| Compound | Space group | System | Method | Remark | Theoretical energy gap [eV] |
|---|---|---|---|---|---|
| MgZn3S2Se2 | P3m1 | with the lattice vectors of CdZn3S2Se2 | HSEsol | - | 2.49 |
| chalcopyrite ZnSnN2 | - | - | optB86b-vdW | doubtful: the gap is so narrow that the bands may be crossed or inverted | 0.08 |